Relaxed structures from a DFT study of these cases:
- cleavage on the (010) plane of TiSi2 (Cmcm); C49 structure, axes a < c < b
- the (010) surface of TiSi2 (Cmcm); C49 structure, axes a < c < b, cut between atomic planes 1.57 Å apart, with Si outermost on both sides

They can include metastable forms, forms that only their symmetry keeps from distorting, and reference structures, such as a clean host or a free molecule. Many lattices were held, and may come from another functional. Learned potentials proposed many of the starting structures, and made any amorphous part.

A slab (12 Si and 6 Ti atoms), relaxed in r2SCAN with the first 6 atoms held:
18
Lattice="3.5258 0 0 0 3.5651 0 0 0 30.8" pbc="T T F"
Si 0 0.891 13.02
Si 1.763 2.674 13.012
Ti 0 2.674 15.001
Si 1.763 0.891 15.61
Si 1.763 2.674 17.184
Ti 0 0.891 17.793
Si 0 2.674 6.13
Si 1.763 0.891 6.252
Ti 1.763 2.674 8.303
Si 0 0.891 8.741
Si 0 2.674 10.384
Ti 1.763 0.891 11.043
Si 1.763 0.891 19.813
Si 0 2.674 19.802
Ti 1.763 2.674 21.775
Si 0 0.891 22.505
Si 0 2.674 24.255
Ti 1.763 0.891 24.409

A slab (12 Si and 6 Ti atoms), relaxed in r2SCAN with the first 6 atoms held:
18
Lattice="3.5258 0 0 0 3.5651 0 0 0 31.2" pbc="T T F"
Si 1.763 2.674 13.012
Ti 0 0.891 13.621
Si 1.763 0.891 15.61
Si 0 2.674 15.601
Ti 1.763 2.674 17.59
Si 0 0.891 18.2
Si 0 2.674 6.4
Ti 1.763 0.891 6.873
Si 0 0.891 8.846
Si 1.763 2.674 8.833
Ti 0 2.674 10.838
Si 1.763 0.891 11.441
Si 0 2.674 19.771
Ti 1.763 0.891 20.374
Si 0 0.891 22.378
Si 1.763 2.674 22.365
Ti 0 2.674 24.339
Si 1.763 0.891 24.811
